Simulation summary

Compound & Space group & Case & Theory & Remark & Result \\
\hline
monoclinic SrP$_3$ & C2/m & p-type transport & r2SCAN + SOC & The undoped crystal's own electrons and holes change the coefficient by 10 μV/K or more up to 10¹⁸ per cm³ at 600 K and up to 10¹⁹ at 900 K, and the second set's often at heavier doping and lower temperature too. Those values, of which some even have their sign reversed, hang on the gap, and on giving electrons and holes the same relaxation time. r2SCAN usually makes a gap too narrow. HSE06 gives these bands a gap of 0.96 eV & Seebeck coefficient at 900 K (doping 1e+18 per cm³) -44 μV/K; Seebeck coefficient at 900 K (doping 1e+19 per cm³) 291 μV/K; Seebeck coefficient at 900 K (doping 1e+20 per cm³) 271 μV/K; Seebeck coefficient at 900 K (doping 1e+21 per cm³) 75 μV/K \\
MgSr$_2$Ge$_2$O$_7$ melilite & - & mobile electrons & HSE06 + SOC & - & Seebeck coefficient at 900 K (doping 1e+18 per cm³) -526 μV/K; Seebeck coefficient at 900 K (doping 1e+19 per cm³) -330 μV/K; Seebeck coefficient at 900 K (doping 1e+20 per cm³) -150 μV/K \\
RbZn2(BO3)Cl2 & R32 & holes & r2SCAN + SOC & - & Seebeck coefficient at 900 K (doping 1e+18 per cm³) 759 μV/K; Seebeck coefficient at 900 K (doping 1e+19 per cm³) 561 μV/K; Seebeck coefficient at 900 K (doping 1e+20 per cm³) 362 μV/K; Seebeck coefficient at 900 K (doping 1e+21 per cm³) 162 μV/K \\
Rb3Cd2Cl7 & I4/mmm & electrons & r2SCAN + SOC & - & Seebeck coefficient at 900 K (doping 1e+18 per cm³) -549 μV/K; Seebeck coefficient at 900 K (doping 1e+19 per cm³) -351 μV/K; Seebeck coefficient at 900 K (doping 1e+20 per cm³) -160 μV/K \\